DFT results

PBEsol gives the band of the symmetric C-H stretch of CH3 bonded to N (4 modes per cell) at the reacting site after the step O-H* + HfCp(NMe2)3 → O-Hf(C5H5)(NMe2)2* + HNMe2 on α-cristobalite SiO2(101) with 4.9 single silanols per nm² (1.6 nm² cell) (remark: not checked against measurements; the product may have lower forms) a per-cell infrared absorption intensity for light polarized normal to the surface of 40 km/mol.
r2SCAN+rVV10 gives the band of the twist of BH2 bonded to Ge and Si (mixed with the Ge-B stretch of BH2 bonded to Ge and Si; the lower in wavenumber of 2 such; one mode per cell) at the reacting site after the step BH3(g) + H* → BH2* + H2(g) (at a surface Ge atom next to Si) on H-terminated Si(001)-(2×1) (supercell cross-section 2.4 nm²) (remark: not checked against measurements; this method's intensities are noisy on Si and Ge, and weak ones by twofold or more; the product may have lower forms) a per-cell infrared absorption intensity for light polarized normal to the surface of 0.0 km/mol.